{"compound": "hydrogenated amorphous SiC with 42 atomic percent hydrogen (simulated as Si40C44H60)", "system": "reaction Si-CH3 + CH3OH → Si-OCH3 + CH4 of one molecule with one Si-CH3 bond, representative site with a 1.88 Å Si–C bond, target Si bound to 4 C, leaving C bound to 3 H and 1 Si inclined at 106°, 108° and 120° to the bond, initial state with the molecule adjacent", "method": "r2SCAN+rVV10", "remark": "the glass is a bond-switching model", "distance from the attacked Si to the leaving C [Å]": 1.88, "distance from the attacked Si to the molecule's O [Å]": 4.30, "distance from the molecule's O to the transferred H [Å]": 0.98, "distance from the leaving C to the transferred H [Å]": 2.90}